| Crystal | System | Functional | Remark | Activation enthalpy at 298 K (from separated reactants, singlet path) [kJ/mol] |
|---|---|---|---|---|
| the gas-phase silylation Ir(acac)3 + SiH4 → Ir(SiH3)(acac)2 + Hacac | Hacac: acetylacetone (enol), acac: acetylacetonate | PW6B95-D3(BJ)//ωB97X-D3(BJ) | not checked against measurements; part of the path wasn't followed, so the barrier may be higher | 84.3 |
| gas-phase formation of SiCl(OH)3 and CH4 from SiCl(CH3)(OH)2 and H2O by protonolysis | - | PBE0-D3(BJ)//ωB97X-D3(BJ) | the same calculation in ωB97M-V missed its lab check on activation energies; a lower saddle may exist | 144.4 |
| the gas-phase protolysis Pt(CH3)(cod)Cl + HCl → Pt(cod)Cl2 + CH4 | cod: 1,5-cyclooctadiene | PW6B95-D3(BJ)//ωB97X-D3(BJ) | the same calculation in ωB97M-V missed its lab check on activation energies | 79.2 |
| gas-phase protolysis Ni(CH2CHCH2)Cp + HBr → Ni(CH2CHCH2)Br + CpH | - | PW6B95-D3(BJ)//ωB97X-D3(BJ) | the same calculation in ωB97M-V missed its lab check on activation energies | 42.5 |